Computed values

crystal & space group & system & experiment & theory & remark & result \\
\hline
rhombohedral Mn$_6$Fe$_7$ & R$\bar{3}$m & - & - & r2SCAN, for the best-conducting or the mean polarisation & above a zero of ε1 at 0.50 eV that is too damped to count & energy of the lowest plasmon for the best-conducting or the mean polarisation 10.06 eV \\
tetragonal CaCdZn$_2$Se$_4$ & I$\bar{4}$ & (110)-oriented surface & - & r2SCAN+rVV10 & - & surface energy 0.52 J/m² \\
monoclinic Pb$_2$Cu(PO$_4$)$_2$ & C2/m & - & - & r2SCAN+U & - & energy of formation -2.03 eV per atom \\
cubic spinel cobalt ferrite & - & temperature: 300 & thermal conductivity = 6.28 W/(m K) (inverse spinel, 298 K, approximate) & Boltzmann equation in r2SCAN+U & without scattering by spins & mean lattice thermal conductivity in r2SCAN+U at 300 K 22.31 W/(m K); lattice thermal conductivity in its worst direction at 300 K by the Boltzmann equation in r2SCAN+U 22.31 W/(m K); ratio of the best direction's lattice thermal conductivity to the worst's at 300 K by the Boltzmann equation in r2SCAN+U 1.00 \\
CaWO4 & I41/a & - & - & DD-RSH-CAM with spin-orbit coupling & - & calculated band gap 7.22 eV \\
monoclinic MgSbF$_5$ & C2/c & (010)-oriented surface & - & r2SCAN meta-GGA & - & surface energy 0.26 J/m² \\
orthorhombic La$_6$ZnSi$_2$ & Ama2 & (001)-oriented surface & - & r2SCAN meta-GGA & - & surface energy 0.85 J/m² \\
trigonal La$_6$N$_5$ & P$\bar{3}$m1 & spin-orbit: if heavy & - & r2SCAN meta-GGA & - & phonon-limited resistivity at 300 K along the best direction in r2SCAN, with any correction for spin-orbit coupling 76.17 μΩ cm; ratio of the highest to the lowest resistivity by direction in r2SCAN, with any correction for spin-orbit coupling 6.99; phonon-limited resistivity at 77 K by Ziman's formula 14.90 μΩ cm; rise of the phonon-limited resistivity with temperature at 300 K in r2SCAN, with any correction for spin-orbit coupling 0.379 % per K; Drude lifetime of the electrons at 300 K in r2SCAN, with any correction for spin-orbit coupling 7.9 fs; plasma energy in r2SCAN, with any correction for spin-orbit coupling 2.40 eV \\
NaErF4 & I41/amd & - & NaErF4 (hexagonal, P-6): refractive index = 1.482 (in the basal plane) & PBE0, of the electrons alone, at long wavelengths & - & birefringence 0.020; refractive index 1.448 \\
HgCdO2 & C2/m & - & - & HSE06 with spin-orbit coupling & - & calculated band gap 2.00 eV \\
CuMgP2O7 & P-1 & - & - & HSE06 hybrid DFT & - & free path beyond which half of the heat is carried at 300 K by the Boltzmann equation in HSE06 26.3 nm; share of the heat-carrying phonons' scattering that is by four-phonon collisions at 300 K by the Boltzmann equation in HSE06 14.8 % \\
AuSi & Cmcm & (310) surface & - & r2SCAN meta-GGA & - & work function 4.63 eV \\